| crystal | case | theory | remark | result |
|---|---|---|---|---|
| the transition state for diffusion of F into the Si-terminated TaSi2(10-12) surface | the most weakly bound atom of an adsorbed layer of 9.8 F atoms/nm² (10 per cell), with the others left on the surface, between its most stable site up to 2.15 Å deep and that 2.15 to 4.3 Å deep | rev-vdW-DF2 | the layer reconstructs the surface, and other reconstructions may be lower; rough, as the saddle is mainly a motion of other atoms; the saddle leads to a state with a displaced host atom | lower of the two F vibrational frequencies perpendicular to the path (host atoms fixed) 241 cm⁻¹; wavenumber ν̃ of the higher of two localised F modes across the path in a static lattice 275 cm⁻¹ |
| subsurface interstitial F under the Ir(100) surface | 1.7 F atoms/nm², most stable site 2.15 to 4.3 Å deep | rev-vdW-DF2 | the real surface reconstructs, unlike this one | F vib. freq. (fixed host, min. of 3 modes) 398 cm⁻¹; vibrational wavenumber of F in the frozen host (intermediate mode of three) 445 cm⁻¹; F local vibrational mode (LVM) frequency, highest of three, host frozen 447 cm⁻¹ |
| the transition state for diffusion of F into the Si-terminated tetragonal WSi2(112) surface | the most weakly bound atom of an adsorbed layer of 4.8 F atoms/nm² (4 per cell), with the others left on the surface, between its most stable site up to 2.15 Å deep and that 2.15 to 4.3 Å deep | rev-vdW-DF2 | - | lower of the two F vibrational frequencies perpendicular to the path (host atoms fixed) 215 cm⁻¹; wavenumber ν̃ of the higher of two localised F modes across the path in a static lattice 554 cm⁻¹ |
| subsurface F interstitial at the Al-terminated Al3Ti(110) surface | F in its lowest-energy position at 2.15–5 Å depth, 1.4 atoms nm⁻² | rev-vdW-DF2 | - | F vib. freq. (fixed host, min. of 3 modes) 125 cm⁻¹; vibrational wavenumber of F in the frozen host (intermediate mode of three) 360 cm⁻¹; F local vibrational mode (LVM) frequency, highest of three, host frozen 397 cm⁻¹ |